Calculated properties

We ran r²SCAN on Al impurity at the fcc Cu Σ9 (114)[1$\bar{1}$0] symmetric tilt GB (0.92 at/nm² of solute) (remark: this method missed its lab check; a lower structure may exist) and found that its segregation energy at the most stable site, relative to the most stable site in bulk Cu (negative = bound) is -0.09 eV.